According to r2SCAN+rVV10, an F atom (bonded to 2 Al of the surface) of reacted SF6 (split into F3S (on Ru), 2 × F (on Al and Ru) and F (on Al)) on clean RuAl(110) surface (coverage = 1.00/nm2) (remark: other products may be lower) has a smallest r(F–Al) to a substrate atom of 1.89 Å, a distance from F to the farthest surface Al atom bonded to it of 1.96 Å and a vertical distance above the highest heavy atom of the adsorbate-free surface of 1.4 Å.